Simulation summary

Be2Sn2PAs3 (space group C2, No. 5) by HSE -> minimum distance from Be to its nearest neighbors 2.188 angstrom, maximum first-shell Be–neighbour separation r_max 2.281 angstrom